{"compound": "beta-Ga2O3", "space_group": "C2/m", "system": "F–vacancy complex (F_{O}–V_{Ga}), Ga site: 4-fold O coordination, mean distance 1.84 Å, O site: 3-fold Ga coordination, mean distance 1.91 Å, net moment 3 μB (q = +1) and 2 μB (q = 0), metastable geometry for q = +1", "method": "r2SCAN", "remark": "one charge would lose its carrier to a band; the host also self-traps holes; such energies were too low in their lab check", "vertical photoionization energy (hole release from charge +1) [eV]": 0.63}
{"compound": "wurtzite AlN with Ca on 8.33% of the cation sites and Zr on 8.33% of the cation sites", "system": "(0001) film at 0% biaxial strain, one quasi-random Al40Ca4Zr4N48 cell, lowest unconstrained path found for polarization reversal in 48 formula units", "method": "HSE06 on r2SCAN+rVV10 geometries", "remark": "not checked against measurements", "switching barrier [meV per formula unit]": 74.5}